[PBEsol + Boltzmann transport] Zr2Al [I4/mcm] (remark: the same calculation in r2SCAN missed its lab check; the mean free path is too short for Boltzmann transport to be reliable): phonon-limited resistivity at 373 K (along a) = 77.0 μΩ cm, phonon-limited resistivity at 373 K (along c) = 46.6 μΩ cm, phonon-limited resistivity at 373 K (averaged over directions) = 63.2 μΩ cm
[DFT (r2SCAN)] dangling bond on an N atom bonded to two Si atoms close to the interface of nitrided SiO2 with Si(110), 0.3 Å into the amorphous SiO2 from interface 2, total charge 0, reaction: N• + H2 → N-H + H (remark: one path at one site in one model; the released atom ends up bonded, not free; only H's modes are counted; not checked against measurements): zero-point correction to the forward barrier (with hydrogen) = -0.094 eV, zero-point correction to the forward barrier (with deuterium) = -0.066 eV, zero-point correction to the reverse barrier (with hydrogen) = -0.238 eV, zero-point correction to the reverse barrier (with deuterium) = -0.168 eV, zero-point correction to the reaction energy (with hydrogen) = 0.144 eV, zero-point correction to the reaction energy (with deuterium) = 0.102 eV
[DFT (r2SCAN)] hafnium (Hf) [P6_3/mmc], shear displacement of 1/3[1-100] across the (0001) slip plane, 3% out-of-plane tensile strain, with work against the resulting constant stress counted in the energy (remark: not checked against measurements; this method probably overstates the magnetism): unstable stacking fault energy (relaxed only along the normal) = 435 mJ/m², fraction of the slip at the energy's maximum (relaxed only along the normal) = 0.7, greatest restoring stress (relaxed only along the normal) = 5.89 GPa, fault energy after the whole slip (relaxed only along the normal) = 284 mJ/m²
[HSE06 on r²SCAN geometries] a-InGaZnO (In:Ga:Zn = 2:1:3), O atom (neighbours Zn at 1.98 Å (which has 3 O), In at 2.09 Å (5 O), In at 2.16 Å (6 O), In at 2.23 Å (4 O); 2.53 Å from the defect) at an O vacancy holding one H (charge 0; as H on metal; the missing O was bonded to 2 In and 2 Zn; nearest metals Zn at 1.9 Å, In at 2.0 Å, Zn at 2.0 Å, In at 2.5 Å and In at 3.5 Å) (remark: not checked against measurements; a learned potential made the glass; it may ionize in a larger cell; this form is never the stable one in HSE06): isotropic ¹⁷O hyperfine coupling = -49.2 MHz, principal ¹⁷O hyperfine value (smallest in size) = -39.8 MHz, principal ¹⁷O hyperfine value (middle in size) = -40.1 MHz, principal ¹⁷O hyperfine value (largest in size) = -67.5 MHz
[DFT (r2SCAN)] La on W's site in amorphous WN, mean over sites (remark: not checked against measurements; a learned potential made the glass): substitution energy (against bulk La and bulk W) = -0.89 eV
[DFT (r2SCAN)] W vacancy in a stack of amorphous HfO2 between W(110) electrodes with 6.2 more O per nm², at interface 1, in the electrode monolayer next to the oxide, with 2 O–defect and 6 W–defect bonds, 8.8×10¹³ cm⁻² (remark: one site in one model; includes a wider rearrangement of the stack; not checked against measurements): formation energy at the electrode's Fermi level (against bcc W) = 0.65 eV
[rev-vdW-DF2] PF adsorbed on Co/Si-terminated CoSi(100) (remark: this method missed its lab check): formation energy (against HF(g), PH3(g) and H2(g)) = -1.08 eV
[DD-RSH-CAM] ZrO2 [Pca21], interstitial Ag (remark: a lower state may be missing; the carriers may be the host's own; this method missed its lab check on levels): emission width at 300 K (electron capture at charge +2) = 0.73 eV
[HSE06 on r²SCAN geometries] InN [P63mc], interstitial Cu at the inversion domain boundary of the type IDB* on (10-10), charge +1 (remark: not checked against measurements): segregation energy (on the lowest site in the fault, negative if bound) = -0.656 eV
[ωB97M-V//ωB97X-D3(BJ)] gaseous Sc(NH2)3, name: triamidoscandium (remark: not checked against measurements; the ion is at best metastable): adiabatic electron affinity = -0.04 eV, anion vertical detachment energy = 0.25 eV
[r²SCAN-D4//ωB97X-D3(BJ)] gas-phase electron-impact dissociative ionization e + TaI2 → TaI⁺ + I + 2e (remark: not checked against measurements; includes a large, rough spin-orbit shift; a ground state's spin is unsure): thermochemical threshold energy at 0 K = 10.90 eV
[DFT (LDA)] antipolar orthorhombic Pbca HfO2, polar-phase (101) in-plane lattice, ε_∥ = 0%, this phase in its lowest-energy epitaxial orientation (remark: not checked against measurements): energy relative to the polar Pca21 film = -17.5 meV per formula unit
[r²SCAN on r²SCAN+rVV10 geometries] bare RuAl(110), Br atom (bonded to 2 Ru and Al of the surface; one of 2 alike) of reacted SiBr4 (split into BrSi (on Ru), 2 × Br (on Al and Ru) and Br (on Ru)), coverage 1.00 per nm² (remark: other products may be lower): Bader charge of Br (ground state) = -0.45 e, Bader charge of Br (with the core hole, counting its charge) = -0.01 e, adsorbate's gain of Bader electrons with the core hole (which overstates the charge transfer) = 0.67
[PBEsol ΔSCF on r²SCAN+rVV10 geometries] hydroxylated α-Al2O3(0001) slab carrying 15.3 bridging OH groups per square nanometer of surface, C atom (in C4H10Ga; bonded to 2 H, C and Ga; one of 2 alike) of the adsorbed product of the step O-H* + GaEt3 → O-GaEt2* + C2H6, areal coverage of 0.73 per square nanometer (remark: its lab check passed, but had no case like this; the product may have lower forms): core-level C 1s binding energy (from the vacuum level of the adsorbate-free surface, calibrated to one measured line) = 287.77 eV
[HSE06 on r²SCAN geometries] a-InGaZnO (In:Ga:Zn = 5:1:6), In atom (bonded to 4 O; 3.19 Å from the defect) at an O vacancy holding two H (charge 0; as two H on metals; the missing O was bonded to 2 In and 1 Ga; nearest metals Ga at 1.8 Å, In at 2.1 Å, Zn at 3.0 Å, In at 3.2 Å and Zn at 3.4 Å) (remark: such values missed their lab check, which had only other elements; a learned potential made the glass; includes a lasting rearrangement of the glass): quadrupole coupling C_Q of ¹¹⁵In = -189 MHz
[ωB97M-V//ωB97X-D3(BJ)] electron-impact ion-pair formation of Hf⁺ and F⁻ from gas-phase HfF (remark: not checked against measurements; includes a large, rough spin-orbit shift; spin-contaminated; an atom's spin-orbit lowering may be too small): thermochemical threshold energy at 0 K = 9.99 eV